First-principles data

Calculations on neutral bismuth on the silicon site (Bi_Si) in Ca6BiSiN2 in Fm-3m, no. 225 (40-atom cell) with GGA-PBEsol yield a DOS within ~0.4 eV of EF of 0.389 states/eV per atom. With r²SCAN, we obtain for CsAg4Se3 in P4/mmm, no. 123 a DOS within ~0.4 eV of EF of 0.425 states/eV per atom. Calculations on the neutral oxygen interstitial (O_i) in Mo3CrN4 in P-3m1, no. 164 (32-atom cell) with GGA-PBEsol yield a DOS within ~0.4 eV of EF of 0.448 states/eV per atom, a degree of spin polarisation around EF of 2.49 %, a total magnetic moment per cell of 0.274 μB and a max. atomic spin moment ms of 1.020 μB. With rev-vdW-DF2, we obtain for VWN2 in Imm2 a DOS within ~0.4 eV of EF of 0.500 states/eV per atom. With PBEsol+SOC, we obtain for a 2D form of NbWS2TeSe (remark: doubtful) a DOS within ~0.4 eV of EF of 0.505 states/eV per atom. With GGA-PBE, we obtain for a neutral magnesium vacancy (V_Mg) in MgMnGe in P4/nmm, no. 129 (24-atom cell) a DOS within ~0.4 eV of EF of 0.591 states/eV per atom, a degree of spin polarisation around EF of -22.34 %, a total magnetic moment per cell of 16.69 μB and a max. atomic spin moment ms of 2.246 μB. Calculations on HfC in I4/mmm, no. 139 with GGA-PBEsol yield a DOS within ~0.4 eV of EF of 0.149 states/eV per atom, an orientationally averaged unscreened plasma frequency of 3.501 eV, an unscreened plasma energy in the basal plane of 3.508 eV, a Drude ħω_p (c-axis component) of 3.485 eV, a direction-averaged ρλ of 27.82 10⁻¹⁶ Ω m² and a product of resistivity and electron mean free path in the ab plane of 27.50 10⁻¹⁶ Ω m². Calculations on Al substituting for In in Fe2Co4InSb in R-3m (1 in 4) with GGA-PBE (remark: doubtful) yield a DOS within ~0.4 eV of EF of 0.692 states/eV per atom and a degree of spin polarisation around EF of -46.90 %.